{"compound": "NiB4", "space_group": "R-3m", "system": "(10-14) surface, no spin", "method": "DFT-r2SCAN", "surface energy σ [J/m^2]": 2.16}
{"compound": "CaMg(CO3)2", "space_group": "#118", "method": "DFT-r2SCAN", "ρ [g/cm³]": 2.53, "energy relative to competing phases [meV per atom]": 66, "E_coh [eV atom⁻¹]": 5.87, "experiment": "CaMg(CO3)2 (dolomite, R-3): density = 2.85 g/cm³"}
{"compound": "Sr4As2Se", "space_group": "I-42d", "method": "DFT-HSE06", "calculated band gap Eg [eV]": 2.13}
{"compound": "BeGeTeO6", "space_group": "#102", "method": "r²SCAN+rVV10", "net magnetization [μB/atom]": 0.00}
{"compound": "LaAl3SiC4", "space_group": "C2/m", "method": "revTPSS", "mean atomic volume [Å^3/atom]": 12.3}
{"compound": "ZrVGe", "space_group": "#129", "method": "DFT-r2SCAN", "E_form [eV atom⁻¹]": -0.76}
{"compound": "RbZr4O2N3", "space_group": "#164", "method": "DFT-r2SCAN", "E_form [eV atom⁻¹]": -2.22}
{"compound": "ordered Ge0.125Si0.875", "space_group": "#51", "method": "DFT-HSE06", "calculated min. direct gap [eV]": 1.09, "calculated band gap with SOC [eV]": 0.96}
{"compound": "tetragonal TiRh", "method": "DFT-r2SCAN", "E_form [eV atom⁻¹]": -0.79, "experiment": "TiRh (phase not stated): formation enthalpy = -143 kJ/mol (calorimetry at 1400 K, high-temperature mixing calorimetry)"}
{"compound": "sulvanite-type Cu3TaSe4", "space_group": "P-43m", "system": "Hf on Ta's site", "method": "r²SCAN, against HSE06's band edges", "acceptor transition level of the dopant relative to the valence-band maximum [eV]": 0.07, "energy separation between the deepest defect level and the nearest band edge [eV]": 0.07}
{"compound": "Ba3Lu(AsO4)3", "space_group": "#161", "method": "DFT-HSE06", "E_form [eV atom⁻¹]": -2.37}
{"compound": "Mg2SiO4 (130) surface", "space_group": "#36", "method": "DFT-r2SCAN", "VBM depth below vacuum [eV]": 5.56}